Computed values

At the r2SCAN level, monoclinic (P21/c) HfO2 with Si on 6.25% of the cation sites, with the dopants filling adjacent cation planes in turn, normal to the polar phase's b axis (stress-free, Hf30Si2O64 cell) shows a mean static permittivity (at fixed strain) of 17.3, a lowest principal static permittivity (at fixed strain) of 14.4, a middle principal static permittivity (at fixed strain) of 17.5 and a highest principal static permittivity (at fixed strain) of 19.8.

At the r2SCAN+rVV10 level, polar o-HfO2 co-doped with cation-site Nb (6.25%) and anion-site N (3.12%) (zero stress, one Hf30Nb2O62N2 special quasirandom structure (SQS)) shows a mean static permittivity (at fixed strain) of 22.3, a static permittivity along the long axis a (at fixed strain) of 19.3, a static permittivity along b (at fixed strain) of 24.2 and a static permittivity along the polar axis c (at fixed strain) of 23.4.

According to r2SCAN, HfO2 in the polar orthorhombic Pca2_1 phase ((011) film, biaxial in-plane strain of 0%) (remark: not checked against measurements) has a mean static permittivity (at fixed strain) of 21.6, a static permittivity normal to the film (at fixed strain) of 22.8, a mean optical permittivity of 4.71, a static permittivity along the long axis a (at fixed strain) of 19.2, a static permittivity along b (at fixed strain) of 23.7 and a static permittivity along the polar axis c (at fixed strain) of 22.0.

According to r2SCAN, silicon-doped ZrO2 in the polar Pca2_1 phase, Si on 6.25% of cation sites (zero stress, one Zr30Si2O64 special quasirandom structure (SQS)) (remark: the polar phase is strongly distorted) has a mean static permittivity (at fixed strain) of 27.8, a static permittivity along the long axis a (at fixed strain) of 20.2, a static permittivity along b (at fixed strain) of 30.8 and a static permittivity along the polar axis c (at fixed strain) of 32.4.

At the r2SCAN level, HfO2 in the tetragonal P42/nmc phase with 6.25% aluminum and 6.25% niobium substitution on the cation sublattice (lattice-matched to the polar phase's (001) plane under +2% biaxial strain, own minimum-energy orientation, cation disorder from a single Hf28Al2Nb2O64 SQS) (remark: the same calculation in r2SCAN+rVV10 missed its lab check; the tetragonal cell is distorted, and is tetragonal only on average) shows a mean static permittivity (at fixed strain) of 22.5, a static permittivity normal to the film (at fixed strain, with its fourfold axis in the film's plane) of 25.5, a lowest principal static permittivity (at fixed strain) of 16.6, a middle principal static permittivity (at fixed strain) of 22.9 and a highest principal static permittivity (at fixed strain) of 27.9.

According to r2SCAN+rVV10, t-phase Hf0.5Zr0.5O2 (P42/nmc) with 6.25% Ga (cation-site basis) and 1.56% compensating O vacancies (O-site basis) (lattice-matched to the polar phase's (001) plane under 0% biaxial strain, own minimum-energy orientation, cation disorder from a single Hf15Zr15Ga2O63 SQS) (remark: this method missed its lab check; the tetragonal cell is distorted, and is tetragonal only on average) has a mean static permittivity (at fixed strain) of 48.3, a static permittivity normal to the film (at fixed strain, with its fourfold axis in the film's plane) of 71.3, a lowest principal static permittivity (at fixed strain) of 18.7, a middle principal static permittivity (at fixed strain) of 52.1 and a highest principal static permittivity (at fixed strain) of 74.1.

At the HSE06 level, ZrO2 in the tetragonal P42/nmc phase with 3.12% tellurium substitution on the cation sublattice (zero stress, one Zr31TeO64 special quasirandom structure (SQS)) (remark: the same calculation in r2SCAN+rVV10 missed its lab check) shows a mean static permittivity (at fixed strain) of 55.1, a lowest principal static permittivity (at fixed strain) of 19.0, a middle principal static permittivity (at fixed strain) of 73.1 and a highest principal static permittivity (at fixed strain) of 73.4.

According to LDA, Hf0.5Zr0.5O2 (polar orthorhombic Pca2₁) doped with Ca on 3.12% of the cation sublattice and charge-balanced by vacancies on 1.56% of O sites ((001) film, ε_xx = ε_yy = +1%, single SQS cell (Zr16Hf15CaO63)) (remark: not checked against measurements) has a mean static permittivity (at fixed strain) of 23.7, a static permittivity normal to the film (at fixed strain) of 24.6, a mean optical permittivity of 5.26, a static permittivity along the long axis a (at fixed strain) of 20.8, a static permittivity along b (at fixed strain) of 25.8 and a static permittivity along the polar axis c (at fixed strain) of 24.6.

According to PBEsol, t-phase ZrO2 (P42/nmc) with 12.5% Ga (cation-site basis) and 3.12% compensating O vacancies (O-site basis) (lattice-matched to the polar phase's (001) plane under 0% biaxial strain, own minimum-energy orientation, cation disorder from a single Zr28Ga4O62 SQS) (remark: the same calculation in r2SCAN+rVV10 missed its lab check; the tetragonal cell is distorted, and is tetragonal only on average) has a mean static permittivity (at fixed strain) of 32.0, a static permittivity normal to the film (at fixed strain, with its fourfold axis in the film's plane) of 36.5, a lowest principal static permittivity (at fixed strain) of 23.2, a middle principal static permittivity (at fixed strain) of 34.9 and a highest principal static permittivity (at fixed strain) of 37.9.

According to PBEsol, ZrO2 (polar orthorhombic Pca2₁) doped with Ba on 3.12% of the cation sublattice and charge-balanced by vacancies on 1.56% of O sites ((001) film, ε_xx = ε_yy = +2%, single SQS cell (Zr31BaO63)) (remark: not checked against measurements) has a mean static permittivity (at fixed strain) of 29.7, a static permittivity normal to the film (at fixed strain) of 31.0, a mean optical permittivity of 5.47, a static permittivity along the long axis a (at fixed strain) of 24.8, a static permittivity along b (at fixed strain) of 33.3 and a static permittivity along the polar axis c (at fixed strain) of 31.0.

According to LDA, perovskite CaTiO3 with 1 Mg for Ti and 2 La for Ca in 8 formula units (lowest arrangement found, stress-free, space group P1, pseudocubic axes a ≤ b ≤ c, single domain at 0 K and fixed strain) (remark: the same calculation in r2SCAN+rVV10 missed its lab check; the perovskite cell's tilts and polarity may come from its cation order; functionals disagree on how polar it is; the cell is polar, so this may be a frozen ferroelectric's response; r2SCAN+rVV10 overestimates undoped CaTiO3's permittivity) has a mean static permittivity of 111, a static permittivity along a of 121, a static permittivity along b of 140 and a static permittivity along c of 72.3.

According to PBEsol, monoclinic (P21/c) ZrO2 with Ga on 12.5% of the cation sites and Nb on 12.5% of the cation sites (stress-free, one quasi-random Zr24Ga4Nb4O64 cell) has a mean static permittivity (at fixed strain) of 22.6, a lowest principal static permittivity (at fixed strain) of 18.6, a middle principal static permittivity (at fixed strain) of 23.4 and a highest principal static permittivity (at fixed strain) of 25.8.

According to HSE06, Hf0.5Zr0.5O2 in the tetragonal P42/nmc phase with 12.5% yttrium and 12.5% tantalum substitution on the cation sublattice (zero stress, one Hf12Zr12Y4Ta4O64 special quasirandom structure (SQS)) (remark: the same calculation in r2SCAN+rVV10 missed its lab check) has a mean static permittivity (at fixed strain) of 39.6, a lowest principal static permittivity (at fixed strain) of 22.8, a middle principal static permittivity (at fixed strain) of 42.7 and a highest principal static permittivity (at fixed strain) of 53.3.

At the LDA level, Y/Ta co-substituted Pca2₁ HfO2 (Y on 6.25% of cation sites, Ta on 6.25% of cation sites) (zero stress, one Hf28Y2Ta2O64 special quasirandom structure (SQS)) shows a mean static permittivity (at fixed strain) of 21.7, a static permittivity along the long axis a (at fixed strain) of 19.5, a static permittivity along b (at fixed strain) of 24.2 and a static permittivity along the polar axis c (at fixed strain) of 21.4.

According to r2SCAN, ZrO2 (polar orthorhombic Pca2₁) doped with Zn on 3.12% of the cation sublattice and charge-balanced by vacancies on 1.56% of O sites ((111) film, ε_xx = ε_yy = -2%, single SQS cell (Zr31ZnO63)) (remark: not checked against measurements) has a mean static permittivity (at fixed strain) of 24.9, a static permittivity normal to the film (at fixed strain) of 26.4, a mean optical permittivity of 4.99, a static permittivity along the long axis a (at fixed strain) of 20.7, a static permittivity along b (at fixed strain) of 25.6 and a static permittivity along the polar axis c (at fixed strain) of 28.4.

At the r2SCAN level, m-Hf0.75Zr0.25O2 (space group P21/c) with uncompensated oxygen vacancies at 1.56% of oxygen sites (zero stress, one Hf24Zr8O63 special quasirandom structure (SQS)) (remark: not checked against measurements) shows a mean static permittivity (at fixed strain) of 18.2, a mean optical permittivity of 4.78, a lowest principal static permittivity (at fixed strain) of 14.9, a middle principal static permittivity (at fixed strain) of 18.8 and a highest principal static permittivity (at fixed strain) of 20.8.